| formula | method | N(E) within ~0.2 eV of E_F [states/eV per atom] | average v_F [10⁵ m/s] |
|---|---|---|---|
| inverse Heusler Ti2FeGa | rVV10 | 1.678 | 1.504 |